Simulation summary

SiOₓ (amorphous, x = 1.5, cell formula Si44O66), one HF molecule, guest stationary in the most stable position of one cell, its centre 2.74 Å from the nearest atom of the empty glass, nearest guest–host pair H–O at 1.75 Å by r2SCAN+rVV10 (remark: the glass is a bond-switching model) => Bader charge of the molecule -0.04 e, bond length in the molecule 0.951 Å, largest displacement of an atom of the glass 0.11 Å, strain energy of the glass 0.06 eV
As2Se3 in non-crystalline form, one NH3 molecule, transition-state structure in one cell's limiting constriction, whose centre lies 2.03 Å from the nearest atom of the undistorted network, shortest contact 2.57 Å from guest H to host Se by r2SCAN+rVV10 (remark: a learned potential made the glass; a lower path may be missing) => Bader charge of the molecule -0.01 e, longest bond length in the molecule 1.020 Å, largest displacement of an atom of the glass 1.23 Å, strain energy of the glass 0.57 eV
amorphous Sc2O3, one N2 molecule, at one cell's lowest site, centred 0.87 Å from the nearest atom of the undisturbed glass, closest contact N to Sc 2.30 Å, at rest by r2SCAN+rVV10 (remark: a learned potential made the glass; bonds of the glass change; for the intact gas, which may also react with the glass) => Bader charge of the molecule -0.20 e, bond length in the molecule 1.115 Å, largest displacement of an atom of the glass 1.76 Å, strain energy of the glass 1.10 eV, strain energy that stays once the gas is removed 0.20 eV
organosilicate glass (SiCOH) with one methyl group to each Si (modelled as Si22C22O33H66), one Cl2 molecule, at one cell's lowest site, centred 2.36 Å from the nearest atom of the undisturbed glass, closest contact Cl to H 2.66 Å, at rest by r2SCAN+rVV10 (remark: the glass is a bond-switching model; for the intact gas, which may also react with the glass) => Bader charge of the molecule -0.05 e, bond length in the molecule 2.007 Å, largest displacement of an atom of the glass 0.92 Å, strain energy of the glass 0.14 eV
HfAl2O5 in non-crystalline form, one triplet O2 molecule, at one cell's bottleneck, in a ring of 6 Al, 1 Hf and 7 O atoms, centred 1.85 Å from the nearest atom of the undisturbed glass, closest contact O to O 2.13 Å, at the transition state by r2SCAN+rVV10 (remark: a learned potential made the glass; bonds of the glass change; the search can miss sites where the gas takes an electron or reacts; for the intact gas, which may also react with the glass; the gas is partly an ion, which semilocal DFT favours; some of the gas's spin passes to the glass; one of the path's saddles is unconfirmed, so the barrier may be too low; a lower path may be missing) => Bader charge of the molecule -0.49 e, share of the free molecule's spin that stays on it 0.73, bond length in the molecule 1.286 Å, largest displacement of an atom of the glass 1.24 Å, strain energy of the glass 3.23 eV
ZrSiO4 in non-crystalline form, one triplet O2 molecule, static geometry at the minimum-energy site of one simulation cell, centre 2.42 Å from the closest atom of the guest-free glass, closest contact O···O = 2.60 Å by r2SCAN+rVV10 (remark: a learned potential made the glass; the search can miss sites where the gas takes an electron or reacts) => Bader charge of the molecule -0.05 e, share of the free molecule's spin that stays on it 0.98, bond length in the molecule 1.222 Å, largest displacement of an atom of the glass 0.30 Å, strain energy of the glass 0.10 eV
borosilicate glass (Si30B8O72 model, Si:B = 15:4), one NH3 molecule, guest stationary in the most stable position of one cell, its centre 2.13 Å from the nearest atom of the empty glass, nearest guest–host pair N–B at 1.66 Å by r2SCAN+rVV10 (remark: the glass is a bond-switching model) => Bader charge of the molecule 0.09 e, longest bond length in the molecule 1.025 Å, largest displacement of an atom of the glass 0.41 Å, strain energy of the glass 1.30 eV
porous organosilicate glass (SiCOH) with two methyl groups to three Si (modelled as Si27C18O45H54), one NO molecule, at one cell's lowest site, centred 2.78 Å from the nearest atom of the undisturbed glass, closest contact O to H 2.70 Å, at rest by r2SCAN+rVV10 (remark: the glass is a bond-switching model; the search can miss sites where the gas takes an electron or reacts) => Bader charge of the molecule -0.02 e, share of the free molecule's spin that stays on it 0.99, bond length in the molecule 1.166 Å, largest displacement of an atom of the glass 0.08 Å, strain energy of the glass 0.01 eV
MgAl2O4 in non-crystalline form, one N2 molecule, at one cell's bottleneck, in a ring of 5 Al, 1 Mg and 6 O atoms, centred 1.71 Å from the nearest atom of the undisturbed glass, closest contact N to O 2.21 Å, at the transition state by r2SCAN+rVV10 (remark: a learned potential made the glass; bonds of the glass change; the gas is partly an ion, which semilocal DFT favours; a lower path may be missing) => Bader charge of the molecule -0.32 e, bond length in the molecule 1.123 Å, largest displacement of an atom of the glass 0.79 Å, strain energy of the glass 2.09 eV
MgSiO3 in non-crystalline form, one triplet O2 molecule, static geometry at the minimum-energy site of one simulation cell, centre 2.33 Å from the closest atom of the guest-free glass, closest contact O···O = 2.63 Å by r2SCAN+rVV10 (remark: a learned potential made the glass; the search can miss sites where the gas takes an electron or reacts) => Bader charge of the molecule -0.06 e, share of the free molecule's spin that stays on it 0.98, bond length in the molecule 1.225 Å, largest displacement of an atom of the glass 0.28 Å, strain energy of the glass 0.10 eV